We ran r2SCAN meta-GGA on Ir8NaO48Sr15Ta8 [P1, triclinic] (species: O2) and found that its ΔE for O2 release is 2.85 eV per molecule and its relative mass loss Δm/m0 for the first O2 release step is 1.9 %.
We ran r2SCAN+U on Fe2MgO14Sr6W [P4/n, tetragonal] (remark: the crystal is unstable) and found that its ΔE for O2 release is 1.14 eV per molecule.
We ran r2SCAN meta-GGA on K2Os2O9 [P21] and found that its ΔE for O2 release is 0.50 eV per molecule and its relative mass loss Δm/m0 for the first O2 release step is 2.7 %.
When Co2MgO14Sr6W [P4/n, tetragonal] is calculated with r2SCAN+U (remark: the crystal is unstable), the ΔE for O2 release is -3.66 eV per molecule.
When CoO12Rb2Te3 [C2/m, monoclinic] is calculated with r2SCAN+U, the ΔE for O2 release is 1.13 eV per molecule and the relative mass loss Δm/m0 for the first O2 release step is 2.7 %.
We ran r2SCAN meta-GGA on Ir4K12O17 [Pmm2, orthorhombic] (remark: the crystal is unstable) and found that its ΔE for O2 release is 0.63 eV per molecule.
We ran r2SCAN meta-GGA on CuLaO3 [Im-3, cubic] (remark: the crystal is unstable) and found that its ΔE for O2 release is 1.35 eV per molecule.
We ran r2SCAN meta-GGA on K2BiPaO6 [F-43m] (remark: the crystal is unstable) and found that its ΔE for O2 release is 1.07 eV per molecule.
When Mg7Co2O9 [Fm-3m] (species: O2) is calculated with r2SCAN+U, the ΔE for O2 release is 5.00 eV per molecule and the relative mass loss Δm/m0 for the first O2 release step is 7.4 %.
We ran r2SCAN+U on Ba2IrNiO6 [P-6m2, hexagonal] (remark: the crystal is unstable) and found that its ΔE for O2 release is 3.54 eV per molecule.
When pyrochlore Ir2La2O7 (species: O2) is calculated with r2SCAN meta-GGA, the ΔE for O2 release is 2.87 eV per molecule and the relative mass loss Δm/m0 for the first O2 release step is 4.5 %.
When Ag3KO4 [Pm-3n, cubic] is calculated with r2SCAN meta-GGA (remark: the crystal is unstable), the ΔE for O2 release is 0.03 eV per molecule.
When Ca6O8Ru [Fm-3m, cubic] is calculated with r2SCAN meta-GGA (remark: the crystal is unstable), the ΔE for O2 release is 3.78 eV per molecule.
We ran r2SCANh on As2O7W [C2, monoclinic] (species: O2, start: crystal) (remark: the crystal is unstable) and found that its ΔE for O2 release is 0.49 eV per molecule.
We ran r2SCAN meta-GGA on Ba2Cu2LaO9Ta [P4/mmm, tetragonal] (remark: the crystal is unstable) and found that its ΔE for O2 release is 0.55 eV per molecule.
When Ba2NbNiO6 [Fm-3m, cubic] is calculated with r2SCAN+U (remark: the crystal is unstable), the ΔE for O2 release is -0.16 eV per molecule.